At the PW91 level, the ordered Sc$_{0.75}$Al$_{0.25}$N (11$\bar{2}$0) surface in R$\bar{3}$m (d$_{slab}$ = 7.8 Å) shows a conduction band minimum below the vacuum level of 2.91 eV.